DFT results

* Y4Zr3O12 [P1]: r²SCAN, from the elastic constants longitudinal sound speed of a polycrystal 7.17 km/s, shear sound speed of a polycrystal 3.81 km/s, Debye temperature from the elastic constants 535 K
* ScAlCO [P6_3mc]: r²SCAN, from the elastic constants longitudinal sound speed of a polycrystal 9.97 km/s, shear sound speed of a polycrystal 5.98 km/s, Debye temperature from the elastic constants 870 K
* La5AlSi2O13 [Pm]: r²SCAN, from the elastic constants longitudinal sound speed of a polycrystal 6.09 km/s, shear sound speed of a polycrystal 3.19 km/s, Debye temperature from the elastic constants 438 K
* AgIn3P2Te2 [P-4m2]: r²SCAN, from the elastic constants longitudinal sound speed of a polycrystal 3.87 km/s, shear sound speed of a polycrystal 1.96 km/s, Debye temperature from the elastic constants 210 K